Calculated properties

rock salt TiN by PBE -> D(E) averaged from about 0.2 eV below to about 0.2 eV above EF 0.428 states/eV per atom, average electron speed at the Fermi level 6.964 10⁵ m/s, Voigt–Reuss–Hill shear modulus 188.2 GPa, E_VRH 460.6 GPa, elastic stiffness constant C11 581.9 GPa, elastic stiffness constant C12 125.3 GPa; vs lab value: shear modulus 176.2 GPa, Young's modulus 440 GPa, C11 625 GPa (cubic), C12 171 GPa (cubic)
CsBi2 (space group Fd-3m) by LDA (remark: doubtful) -> D(E) averaged from about 0.2 eV below to about 0.2 eV above EF 0.705 states/eV per atom
Si2CGe (space group P-4m2) by PBE+D3(BJ) -> D(E) averaged from about 0.2 eV below to about 0.2 eV above EF 0.214 states/eV per atom, average electron speed at the Fermi level 5.181 10⁵ m/s
AlBAs2 (space group P-6m2) by PBE+D3(BJ) (remark: doubtful) -> D(E) averaged from about 0.2 eV below to about 0.2 eV above EF 0.058 states/eV per atom
Nb2S3Se (space group P3m1), ε_biax = +2% in the (0001) plane, all other strains zero by GFN1-xTB (tight binding) -> D(E) averaged from about 0.2 eV below to about 0.2 eV above EF 1.553 states/eV per atom, energy difference ΔE with respect to the unstrained lattice 5.476 meV atom⁻¹, average in-plane stress (tensile positive) 2.335 GPa
CsCl-type RuTi by PBE+SOC -> D(E) averaged from about 0.2 eV below to about 0.2 eV above EF 0.268 states/eV per atom, average electron speed at the Fermi level 6.606 10⁵ m/s
L11 PtCu (space group R-3m), -2% uniaxial strain parallel to [0001] by LDA (VWN) -> D(E) averaged from about 0.2 eV below to about 0.2 eV above EF 0.463 states/eV per atom, average electron speed at the Fermi level 6.892 10⁵ m/s
MoReTe4, sheet by PBE -> D(E) averaged from about 0.2 eV below to about 0.2 eV above EF 0.362 states/eV per atom